Relaxed structures from a DFT study of an In dangling bond (backed by two As and two O) near the interface of Al2O3 on In-terminated InAs(001)

They can include metastable forms and reference structures, such as a clean host or a free molecule. Learned potentials proposed many of the starting structures, and made any amorphous part.

A reaction's end (Al62As40H2In48O104), relaxed in HSE06:
256
Lattice="12.2171 0 0 0 12.2171 0 -0.1269 -0.2775 28.9809" pbc="T T T"
In 3.29 5.477 0.008
In 2.698 0.187 0.311
In 6.309 8.77 0.496
In 11.935 9.004 0.511
In 6.138 3.051 0.625
In 8.927 6.153 0.581
In 9.268 11.794 0.645
As 1.367 4.236 1.441
As 4.423 7.364 1.635
As 1.425 10.607 1.771
As 10.703 1.366 1.891
As 4.377 1.528 1.856
As 7.386 10.629 1.986
As 10.586 7.45 2.111
As 7.507 4.627 2.153
In 0.036 5.831 3.245
In 2.962 9.001 3.202
In 2.817 3.04 3.325
In 5.861 -0.034 3.423
In 9.114 2.956 3.369
In 9.003 9.08 3.436
In -0.014 12.097 3.437
In 5.851 6.091 3.497
As 1.441 7.497 4.792
As 1.419 1.476 4.938
As 7.499 1.456 4.867
As 4.335 4.505 4.934
As 10.65 4.465 4.884
As 4.386 10.548 4.862
As 10.565 10.622 4.909
As 7.435 7.608 4.956
In 9.033 6.024 6.33
In 12.092 9.021 6.342
In 5.945 2.978 6.383
In 2.916 12.115 6.41
In 9.004 12.142 6.422
In 12.075 2.948 6.472
In 2.879 6.065 6.472
In 5.933 9.126 6.476
As 4.428 1.446 7.927
As 7.467 4.545 7.869
As 10.514 7.558 7.894
As 1.355 10.591 7.897
As 10.502 1.458 7.969
As 1.342 4.526 7.981
As 4.417 7.585 7.996
As 7.461 10.658 7.987
In 2.895 2.983 9.45
In 8.961 3.045 9.425
In 12.048 12.112 9.433
In 5.93 -0.031 9.519
In 5.95 6.015 9.473
In 11.978 6.032 9.467
In 2.893 9.149 9.482
In 8.996 9.082 9.453
As 1.3 1.499 10.949
As 1.324 7.579 10.917
As 7.401 1.613 10.978
As 4.415 4.486 11.005
As 10.432 4.543 11.026
As 7.463 7.552 11.002
As 10.48 10.655 10.972
As 4.384 10.681 11.052
In 9.005 0.136 12.409
In 2.814 6.027 12.427
In 12.069 9.138 12.423
In 2.871 0.106 12.517
In 11.897 2.925 12.512
In 5.869 9.011 12.514
In 8.873 5.998 12.616
In 5.917 3.045 12.663
As 7.33 10.806 13.796
As 1.333 4.446 13.944
As 10.735 7.413 13.92
As 1.344 10.695 13.943
As 4.263 7.535 13.984
As 10.636 1.314 14.135
As 4.379 1.473 14.197
As 7.323 4.619 14.303
H 9.883 8.241 14.863
In 8.77 2.654 15.315
In 9.325 10.581 15.376
In 3.071 3.311 15.525
In 2.927 9.333 15.458
In 0.091 6.014 15.59
In 5.825 11.991 15.675
In 5.589 6.115 15.81
O 7.281 1.301 15.969
In 12.014 11.164 15.971
O 4.758 10.124 16.088
O 3.946 4.91 16.538
O 6.758 7.888 16.478
O 12.132 9.075 16.76
O 10.976 5.308 16.874
O 1.603 6.792 16.851
Al 5.327 8.783 17.095
O 8.35 10.022 17.22
O 1.179 -0.099 17.295
O 2.395 2.495 17.328
O 4.368 7.33 17.286
O 8.968 2.644 17.392
O 9.667 7.806 17.585
Al 7.969 8.317 17.646
O 2.301 9.567 17.627
Al 7.342 1.358 17.737
Al 3.103 6.101 17.685
O 11.518 1.77 17.782
O 8.165 5.3 17.84
Al 9.75 6.017 17.791
O 6.079 0.09 17.885
Al 0.965 1.557 17.931
Al 1.251 8.18 17.935
Al 10.925 8.998 17.994
O 8.728 0.473 18.468
O 5.786 9.638 18.54
Al 2.042 11.108 18.458
Al 8.263 3.745 18.565
Al 8.795 10.99 18.598
Al 10.057 1.75 18.695
O 6.777 2.765 18.73
O 10.55 10.601 18.723
Al 2.956 3.053 18.935
O 2.607 4.785 18.962
Al 5.19 11.256 18.957
O 3.548 11.664 18.975
O 12.105 8.376 19.143
O 2.444 7.289 19.153
O 7.465 7.727 19.229
O 5.532 5.111 19.44
O 10.035 5.915 19.525
O 1.635 2.044 19.6
O 9.29 3.032 19.844
Al 6.364 6.507 19.898
O 8.127 10.137 19.924
O 0.881 11.458 19.906
Al 5.821 3.518 20.026
O 4.268 2.599 20.06
Al 11.29 11.449 20.136
Al 6.567 9.15 20.188
O 10.672 0.869 20.28
Al 1.958 5.621 20.411
O 0.25 6.077 20.407
O 5.255 7.834 20.362
Al 3.527 7.889 20.415
O 11.601 3.317 20.488
Al 11.136 4.949 20.501
Al 11.677 7.701 20.696
O 5.601 10.755 20.731
Al 0.895 2.736 21.04
Al 9.125 6.535 20.954
O 9.914 8.09 21.054
O 7.482 6.075 21.232
O 2.983 9.384 21.197
Al 1.589 -0.111 21.448
Al 10.153 2.329 21.361
O 3.092 6.516 21.442
Al 8.955 9.68 21.447
O 6.726 3.565 21.549
O 10.644 10.486 21.491
O 5.967 1.06 21.637
Al 4.267 1.61 21.616
O 1.757 4.174 21.588
O 3.339 0.045 21.651
O 10.168 5.422 21.891
O 7.36 8.788 21.919
Al 4.123 10.603 21.891
O 0.867 1.348 22.116
O 0.323 8.198 22.073
Al 6.632 11.723 22.244
O 8.798 1.633 22.313
O 8.306 11.132 22.332
Al 1.708 9.288 22.533
O 0.871 10.877 22.469
Al 7.111 2.165 22.584
Al 7.09 5.12 22.699
O 3.864 2.672 22.901
O 11.013 2.918 22.936
Al 4.04 6.399 22.91
O 5.286 5.149 22.952
Al 11.442 10.726 23.082
O 5.39 10.898 23.142
O 4.84 7.889 23.183
Al 9.009 0.171 23.433
Al 1.537 4.534 23.358
Al 6.547 8.133 23.374
O 10.875 0.175 23.48
O 8.455 4.298 23.5
O 0.161 5.557 23.473
Al 12.101 1.654 23.649
Al 10.512 4.915 23.611
O 3.047 10.35 23.574
O 7.186 0.56 23.77
Al 0.06 7.393 23.831
Al 4.806 3.716 23.884
O 7.255 6.598 23.946
O 1.826 8.204 23.883
O 2.87 5.563 24.01
O 6.353 2.827 24.153
O 11.489 9.374 24.196
O 1.114 3.091 24.268
O 10.501 6.705 24.286
Al 4.287 11.283 24.413
O 8.953 11.333 24.948
O 4.5 0.653 25.032
O 6.597 9.068 24.95
Al 8.345 3.609 25.108
Al 2.69 9.167 25.091
O 0.623 0.876 25.245
Al 6.504 1.272 25.308
O 10.086 4.117 25.316
O 4.511 4.5 25.516
Al 7.508 10.456 25.521
Al 3.435 5.95 25.7
Al 7.338 6.378 25.74
O 0.379 7.52 25.703
O 3.582 7.748 25.799
O 4.228 10.143 25.762
O 8.184 1.996 25.883
Al 1.325 2.43 25.879
Al 11.987 9.27 25.905
Al 10.465 6.889 26.015
O 1.443 10.148 26.014
O 7.268 4.605 26.144
Al 5.229 8.418 26.149
O 6.463 11.721 26.2
Al 0.683 11.77 26.431
O 5.849 6.837 26.493
O 8.76 7.081 26.479
O 11.39 10.912 26.459
Al 4.119 1.357 26.607
Al 9.705 11.171 26.558
O 5.645 2.23 26.671
O 2.774 2.33 26.736
Al 5.669 4.022 26.745
Al 10.922 4.015 26.844
O 10.736 8.42 26.934
O 8.442 9.945 26.913
O 0.206 3.124 27.016
O 2.316 5.655 27.047
O 11.414 5.695 27.044
Al 5.128 10.962 27.091
Al 0.766 6.584 27.169
Al 8.713 1.798 27.603
O 4.065 -0.053 27.739
O 9.446 0.197 27.72
Al 9.105 8.551 27.746
O 5.53 9.382 27.698
O 10.082 2.875 27.902
O 0.96 0.363 28.005
H 9.171 5.024 28.139
O 5.008 4.264 28.369
O 0.94 7.544 28.564
O 7.525 1.714 28.831
In 11.953 2.067 28.815
O 8.003 7.734 28.915
O 10.017 9.72 28.97
